Calculated properties

With r2SCAN meta-GGA, we obtain for O at the coincidence interface of Ir(111) with O-terminated α-quartz SiO2(0001) (site of lowest segregation energy, one solute atom per 0.83 nm², near-coincidence match of 13:4 surface cells, in-plane rotation 13.9°, misfit accommodated by straining SiO2 -0.4% and -0.4%) (remark: an idealized interface, with no sites tried inside the SiO2; the partner has distorted) a shortest O-Ir distance from the solute of 1.95 Å, a shortest O-O distance from the solute of 2.54 Å, a Bader charge of the O solute of -0.86 e and a Voronoi volume of the O solute of 11.9 Å³. Calculations on oxygen impurity at the CSL Σ3 (112)[1-10] symmetric tilt boundary in face-centred cubic iridium (solute at its minimum-energy site, area per solute 0.72 nm²) with r2SCAN meta-GGA yield a shortest O-Ir distance from the solute of 1.89 Å, a Bader charge of the O solute of -0.91 e and a Voronoi volume of the O solute of 11.9 Å³.